## Ta2CoAl3 (P63/mmc)
mBEEF results
density of states within about 0.4 eV of the Fermi level: 0.630 states/eV per atom

## TaNb2WTe8 (P-6m2)
MS2 results
density of states within about 0.4 eV of the Fermi level: 0.613 states/eV per atom

## PdMoNb6 (Fmmm)
r2SCAN results
density of states within about 0.4 eV of the Fermi level: 0.817 states/eV per atom

## V2W2SSe7 (P3m1)
r2SCAN+D3(BJ) results
density of states within about 0.4 eV of the Fermi level: 0.216 states/eV per atom
spin polarisation near the Fermi level: -23.19 %
largest spin moment on one atom: 1.099 μB

## YC12 (Fm-3m), on the lattice of YB12
SCAN results
density of states within about 0.4 eV of the Fermi level: 0.331 states/eV per atom

## Mn5Si2 (C2/m)
r2SCAN results
remark: doubtful
density of states within about 0.4 eV of the Fermi level: 0.725 states/eV per atom
spin polarisation near the Fermi level: 39.13 %
largest spin moment on one atom: 2.861 μB

## PdTeSe (P-3m1)
rVV10 results
density of states within about 0.4 eV of the Fermi level: 0.498 states/eV per atom
shear modulus (Hill average): 19.58 GPa
Young's modulus (Hill average): 53.02 GPa
elastic constant C11: 113.2 GPa
elastic constant C12: 49.49 GPa
elastic constant C13: 43.58 GPa

## BiAg6SbO8 (R3), on the lattice of Ag6BiAsO8
TM results
density of states within about 0.4 eV of the Fermi level: 0.293 states/eV per atom

## Hf3ZrC2 (R-3m)
AM05 results
density of states within about 0.4 eV of the Fermi level: 0.536 states/eV per atom

## Ga2Co3Mn (P-3m1), +2.4% uniaxial strain along [1-100], other dimensions held
r2SCAN results
density of states within about 0.4 eV of the Fermi level: 0.635 states/eV per atom
largest spin moment on one atom: 3.316 μB
energy relative to the unstrained cell: 6.571 meV/atom
uniaxial stress, positive in tension: 7.266 GPa

## ZrTi3S3Se5 (Cm), at 4 GPa
rev-vdW-DF2 results
remark: doubtful: the average over energy may be far from the value at the Fermi level itself, and can even change the other way
density of states within about 0.4 eV of the Fermi level: 0.314 states/eV per atom

## Pd2TiZrSi2 (P-4m2), P-4m2 order with 67% unlike pairs
MVS results
density of states within about 0.4 eV of the Fermi level: 0.770 states/eV per atom

## Nb2SSeTe2 (P3m1), P3m1 order with 10% unlike pairs
rVV10 results
density of states within about 0.4 eV of the Fermi level: 0.729 states/eV per atom
energy relative to the P3m1 order with 0% unlike pairs: -4.332 meV/atom

## MoMnF6 (P63/mmc)
r2SCAN results
density of states within about 0.4 eV of the Fermi level: 0.314 states/eV per atom
spin polarisation near the Fermi level: 91.29 %
largest spin moment on one atom: 4.786 μB

## ZrTa5B6 (C2/m), +2% biaxial strain in the (001) plane
PBEsol results
density of states within about 0.4 eV of the Fermi level: 0.212 states/eV per atom
energy relative to the unstrained cell: 14.08 meV/atom
mean in-plane stress, positive in tension: 9.244 GPa

## Ga3InFe2Se8 (C2), spins ferromagnetic
rev-vdW-DF2 results
density of states within about 0.4 eV of the Fermi level: 0.386 states/eV per atom
spin polarisation near the Fermi level: -82.71 %
largest spin moment on one atom: 3.156 μB